* HfO2 with an interfacial layer of SiO2 on Si0.75Ge0.25(001) strained to match silicon, model's 12 Hf atoms bonded to seven O in the amorphous HfO2 in a stack: PBEsol on HSE06 geometries (remark: atoms' shifts narrowly missed their lab check; one small model of the interface; the alloy is an ordered stand-in; the frozen core made Hf's shifts 21% too large in test molecules) mean initial-state Hf 4f BE shift vs. the mean line inside the a-HfO2 -0.02 eV, lower end of the range of initial-state Hf 4f binding energy shifts from the average line inside the amorphous HfO2 -0.32 eV, max. initial-state Hf 4f BE shift (vs. mean BE inside the a-HfO2) 0.38 eV